DFT results

InGaZnO4 in the amorphous phase, O atom (neighbours Ga at 1.88 Å (which has 4 O), Zn at 2.02 Å (3 O), Zn at 2.06 Å (5 O), In at 2.34 Å (3 O); 2.62 Å from the defect) at an O vacancy (charge 0; the missing O was bonded to 1 In, 1 Ga and 1 Zn; nearest metals In at 1.6 Å, Ga at 1.6 Å, Zn at 2.7 Å, Zn at 3.1 Å and Ga at 3.4 Å), spectrum broadened by 1 eV, photon energies calibrated using the experimental ZnO peak by LAK with a full core hole on r2SCAN geometries (remark: such values missed their lab check; a learned potential made the glass) => onset energy of the oxygen K-edge NEXAFS spectrum at the 0.25 Mb level 532.31 eV, normalized first moment of the O K-edge XAS spectrum over 528–548 eV 538.32 eV, O K-edge XANES peak energy (peak 1 of 2) 533.9 eV, energy position of oxygen K-edge XANES peak 2 of 2 539.3 eV